Compound	Space group	Case	Functional	avg. 1NN radial relaxation around the defect (+ outward, − inward) [Å]	Largest displacement of a host atom [Å]
tetragonal Yb2Pd2In	P4/mbm, no. 127	neutral Pd monovacancy (V_{Pd}), supercell of 40 atoms	r2SCAN	0.002	0.059
monoclinic Ga2AlSb3	Cm, no. 8	neutral Sb monovacancy (V_{Sb}) (next to 1 Al and 3 Ga), supercell of 36 atoms	r2SCAN	-0.205	0.597
SnGe12Si3	P3m1	neutral Ge vacancy (site 5 of 12), 64-atom cell	r2SCAN	-0.606	2.275
trigonal ZrTiNb2N4	P3m1, no. 156	neutral Ti monovacancy (V_{Ti}), supercell of 32 atoms	r2SCAN	0.097	0.105
orthorhombic Ta6W5Ru	Immm, no. 71	neutral Ru on the W site (Ru_{W}) (site 3 of 3), supercell of 24 atoms	r2SCAN	-0.005	0.015
trigonal Y3RhAl3Sn2	P31m, no. 157	neutral Al on the Y site (Al_{Y}), supercell of 27 atoms	r2SCAN	-0.026	0.115
Ba2Al	I4/mmm	neutral Al vacancy, 27-atom cell	r2SCAN	0.022	0.069
hexagonal Sc3As2Te	P63/mmc, no. 194	neutral As monovacancy (V_{As}), supercell of 48 atoms	r2SCAN	0.037	0.067